DFT results

According to RPA@r2SCAN, Li3AgCl4 (No. 121) has a formation energy of -1.70 eV/atom.
According to N12, Sc3Se2P2 (C2/m) has a formation energy of -1.24 eV/atom.
According to PBEsol+D3(BJ), K2Li4PSb (Pmm2) has a formation energy of -0.60 eV/atom.
According to r2SCAN+rVV10, Y2Zn2NiPtGe4 (No. 21) has a formation energy of -0.68 eV/atom.
At the PBEsol+D3(BJ) level, In5GaP5Bi (No. 25) (remark: doubtful: it includes the strain energy of another functional's geometry) shows a formation energy of -0.07 eV/atom.
At the PET-OMat-S (machine-learned potential) level, InBi (No. 216) shows a formation energy of 0.03 eV/atom.
At the optB88-vdW level, Pb3Zn3Te5Se (No. 8) shows a formation energy of -0.25 eV/atom.
According to GGA-PBEsol, Na2Tl3Br5 (No. 12) has a formation energy of -1.19 eV/atom.
According to r2SCAN meta-GGA, Li2ZnGeS4 (No. 121) has a formation energy of -1.04 eV/atom.
At the MS-B86bl level, MoWFe6Si4 (No. 139) shows a formation energy of -0.31 eV/atom.
At the r2SCAN meta-GGA level, Ag2BiGaO4 (P-3m1) shows a formation energy of -0.93 eV/atom.
At the HSE06 hybrid DFT level, MnAlSn (I4mm) (remark: doubtful: the cells may be in different spin or electronic states, so their differences needn't come from the stated change) shows a formation energy of 0.58 eV/atom.
At the MACE-MPA-0 (machine-learned potential) level, Sn4S2SeTe (No. 160) shows a formation energy of -0.38 eV/atom.
According to LAK, Y3HfO (Pm-3m) has a formation energy of -1.08 eV/atom.
According to HSE06+D3(BJ), SnClBr3 (No. 9) has a formation energy of -0.95 eV/atom.
According to vdW-DF-cx, SrAgIrGe2 (No. 119) (remark: doubtful: it includes the strain energy of another functional's geometry) has a formation energy of -0.38 eV/atom.